First-principles data

With r2SCAN, we obtain for cubic AlN (aluminum nitride) (F$\bar{4}$3m, cubic) (under uniaxial tension along [100], all other stress components relaxed) (remark: past the first instability in r2SCAN) a bond distance r_Al–N (bond with the largest elongation, ε$_{tensile}$ = 37.5%) of 2.108 angstrom, a bond distance r_Al–N (bond with the largest elongation, ε$_{tensile}$ = 40%) of 2.130 angstrom, a bond distance r_Al–N (bond with the largest elongation, ε$_{tensile}$ = 42.5%) of 2.151 angstrom, a bond distance r_Al–N (bond with the largest elongation, ε$_{tensile}$ = 45%) of 2.173 angstrom, a bond distance r_Al–N (bond with the largest elongation, ε$_{tensile}$ = 47.5%) of 2.195 angstrom and a bond distance r_Al–N (bond with the largest elongation, ε$_{tensile}$ = 50%) of 2.216 angstrom.